Simulation summary

r2SCAN meta-GGA run on zinc-blende indium phosphide [F-43m, cubic], titanium replacing indium, charge +1 finished: Ti off-site displacement Δr = 0.01 Å
r2SCAN meta-GGA run on zinc-blende GaAs [F-43m], Ti on Ga's site, charge +1 finished: Ti off-site displacement Δr = 0.00 Å